Compound & Space group & Case & Functional & Result \\
\hline
monoclinic V$_{2}$SrBaO$_{7}$ & C2, #5 & - & DFT (PBEsol) & average ε$_{∞}$ 3.544; n$_{avg}$ (long-wavelength limit, mean over directions) 1.883 \\
orthorhombic Pb$_{2}$CdS$_{3}$ & Immm, #71 & -0.8% (001) biaxial strain & WC & volume 23.8 Å³/atom \\